Computed values

formula  symmetry  system  theory  remark  result
PdCd  P4/mmm  (110) surface, 6.4 Å film  DFT (PBEsol)  -  γ_surf 1.24 J m-2
Ca2AlGeAs  P2_1/m, No. 11  (010) surface plane, 4.2 Å thick layer  HSEsol  -  ionisation energy 3.64 eV
Ta2CSeTe  P3m1, No. 156  -  r2SCAN+D3(BJ)  -  cell parameter a 3.364 angstrom; cell parameter along the c axis 9.336 angstrom; density ρ 10.53 g/cm^3; average nearest-neighbor distance 2.430 angstrom; average interlayer spacing 9.336 angstrom
Rb2LiSb  Cmcm, No. 63  -  hybrid DFT (HSE06)  -  calculated energy gap 1.30 eV
orthorhombic silicon(IV) sulfide  -  Rh_Si defect, doped with 6.25% rhodium  hybrid DFT (HSE06)  doubtful  calculated largest gap near EF 1.393 eV
CrCo3  P4/mmm  Zn substituting for Co (next to 8 Co and 4 Cr), 1 in 24  r2SCAN+rVV10  doubtful: it includes the strain energy of another functional's geometry  substitution energy -0.25 eV
Nb2V2C3  C2/m, No. 12  Cr_V defect, doped with 25% chromium  DFT (r2SCAN)  -  cell parameter a 10.40 angstrom; b 3.064 angstrom; cell parameter along the c axis 5.206 angstrom; mean dopant-site bond length (CN = 4) 1.980 angstrom; relative variation of the volume per atom -0.912 %
4Hb-tantalum(IV) selenide  -  Ru_Ta defect (site 2 of 2), 1 out of 12  r2SCAN+D3(BJ)  -  substitution energy 0.85 eV
CaCoTeO6  P312  neutral Li interstitial, 27-atom cell  DFT (PBEsol)  -  DOS within ~0.4 eV of EF 0.439 states/eV per atom; spin polarization near EF -61.70 %; total spin moment ms of the cell 2 μ_B; maximum site-projected spin moment 0.526 μ_B
CuGaGe  F-43m, No. 216  (110) surface plane, 10.2 Å thick layer  DFT (r2SCAN)  -  DOS within ~0.2 eV of EF 0.394 states/eV per atom
Pt4SSe5Te2  P1  neutral Pt-on-Se antisite (site 3 of 5), 24-atom cell, from the pure elements  rev-vdW-DF2  doubtful: it includes the strain energy of another functional's geometry  formation enthalpy 1.02 eV
TiPd7Cu4  P-3m1  (10-10) surface, 7.4 Å film  hybrid DFT (HSE06)  -  work function 4.87 eV
Ti3Ga5  Pmmm  W substituting for Ti (next to 8 Ga and 4 Ti), 1 in 12  PET-OMat-S (machine-learned potential)  -  substitution energy 1.35 eV
Cd2ZnS3  Cm, No. 8  -  hybrid DFT (HSE06)  -  calculated energy gap 2.20 eV
WReS4  Cm, No. 8  -  r2SCAN+D3(BJ)  -  average interlayer spacing 6.149 angstrom
K2NaLiPbO4  Cm, No. 8  -  mBJ  -  calculated energy gap 2.80 eV